With r²SCAN+rVV10, we obtain for KMg4As3 (P4/mmm) a net magnetic moment μ of 0.00 μB per atom. Calculations on LiBaCl3 (Imma) with PBE0 yield a net magnetic moment μ of 0.00 μB per atom. Calculations on NiSi2P2 (P21/c) with r²SCAN+rVV10 yield a net magnetic moment μ of 0.00 μB per atom. Calculations on Lu3Ru3GeAs2 (P-62m) with r²SCAN yield a net magnetic moment μ of 0.00 μB per atom. With r²SCAN, we obtain for Li6BaZn2 (R-3m) a net magnetic moment μ of 0.00 μB per atom. With r²SCAN, we obtain for Ca2HfNF5 (Imm2) a net magnetic moment μ of 0.00 μB per atom. Calculations on Li4MgSb2 (R3m) with r²SCAN yield a net magnetic moment μ of 0.00 μB per atom. Calculations on Th2O2NF (R-3m) with r²SCAN yield a net magnetic moment μ of 0.00 μB per atom. Calculations on PbMgO3 (R-3) with HSE06 yield a net magnetic moment μ of 0.00 μB per atom. Calculations on ThAu2Pb (Fm-3m) with r²SCAN yield a net magnetic moment μ of 0.00 μB per atom. With r²SCAN+rVV10, we obtain for monoclinic terbium oxyhydroxide (remark: 4f moments left out) a net magnetic moment μ of 0.00 μB per atom. With PBEsol, we obtain for ThSbTe2 (Cmcm) a net magnetic moment μ of 0.00 μB per atom. Calculations on Ti2W4Tc (I4/mmm) with r²SCAN yield a net magnetic moment μ of 0.00 μB per atom. Calculations on Ba(NO2)I (Pnma) with r²SCAN+rVV10 yield a net magnetic moment μ of 0.00 μB per atom. Calculations on SrCu2 (P6/mmm) with r²SCAN yield a net magnetic moment μ of 0.00 μB per atom. Calculations on KTlTe2 (I4/mcm) with r²SCAN+rVV10 yield a net magnetic moment μ of 0.00 μB per atom. With r²SCAN+rVV10, we obtain for BaTaN2 (P4/nmm) a net magnetic moment μ of 0.00 μB per atom. Calculations on LiGdCl4 (I41/a) with r²SCAN (remark: the magnetic order is undecided) yield a net magnetic moment μ of 1.17 μB per atom. With r²SCAN+U, we obtain for CrTiO3 (Pna21) a net magnetic moment μ of 0.00 μB per atom. With r²SCAN+rVV10, we obtain for TiReRuSb (P4/nmm) a net magnetic moment μ of 0.00 μB per atom. With r²SCAN, we obtain for Li3CuUO5 (Cm) a net magnetic moment μ of 0.00 μB per atom. Calculations on LiAgBr2 (R-3m) with r²SCAN+rVV10 yield a net magnetic moment μ of 0.00 μB per atom. With PBEsol, we obtain for MgIr4Al3 (P4/mmm) a net magnetic moment μ of 0.00 μB per atom. With r²SCAN, we obtain for iridium trisilicide (P63/mmc) a net magnetic moment μ of 0.00 μB per atom. With r²SCAN+rVV10, we obtain for KTlC4 (Cmmm) a net magnetic moment μ of 0.00 μB per atom. Calculations on TlSnPTe (Cmc21) with r²SCAN+rVV10 yield a net magnetic moment μ of 0.00 μB per atom. Calculations on AgAuSe (Cmcm) with HSE06 yield a net magnetic moment μ of 0.00 μB per atom. Calculations on CsCl4 (I41/amd) with r²SCAN+rVV10 yield a net magnetic moment μ of 0.00 μB per atom. With r²SCAN, we obtain for Sc2(HPO3)3 (P63/m) a net magnetic moment μ of 0.00 μB per atom. With PBE, we obtain for RhIr2 (I4/mmm) a net magnetic moment μ of 0.00 μB per atom. With r²SCAN, we obtain for NaRh2As2 (I4/mmm) a net magnetic moment μ of 0.00 μB per atom. Calculations on CsRuHgAs (P4/nmm) with PBEsol yield a net magnetic moment μ of 0.00 μB per atom.